r²SCAN run on SnPt2La5 (I4/mcm, No. 140) finished: net magnetization = 0.1 Bohr magnetons per atom
r²SCAN run on RhRuCrGe (F-43m, No. 216) finished: net magnetization = 0.0 Bohr magnetons per atom
r2SCAN+rVV10 run on Pu2MgTl3S6 (C2/m, No. 12) finished: net magnetization = 0.8 Bohr magnetons per atom
r2SCAN+rVV10 run on Tl3Sc2PuSe6 (C2/m) finished: net magnetization = 0.0 Bohr magnetons per atom
r2SCAN+rVV10 run on PuLaNa2Se4 (P2/m, No. 10) finished: net magnetization = 0.0 Bohr magnetons per atom
r²SCAN run on AgLa3Si2 (Pnma, No. 62) finished: net magnetization = 0.3 Bohr magnetons per atom
r2SCAN+U run on ReO3-type FeF3 (Pm-3m, No. 221) finished: net magnetization = 0.0 Bohr magnetons per atom
r2SCAN+U run on U2Na2O5F2 (I4/mmm, No. 139) finished: net magnetization = 0.0 Bohr magnetons per atom
r2SCAN+U run on Y3Mn2Sb3O14 (R-3m) finished: net magnetization = 0.0 Bohr magnetons per atom
r2SCAN+rVV10 run on CaEuSe2 (R-3m) finished: net magnetization = 1.8 Bohr magnetons per atom
r2SCAN+U+rVV10 run on VF3·3H2O (R3m, No. 160) finished: net magnetization = 0.0 Bohr magnetons per atom
r2SCAN+U run on KCo(CO3)(PO4) (P-1) finished: net magnetization = 0.1 Bohr magnetons per atom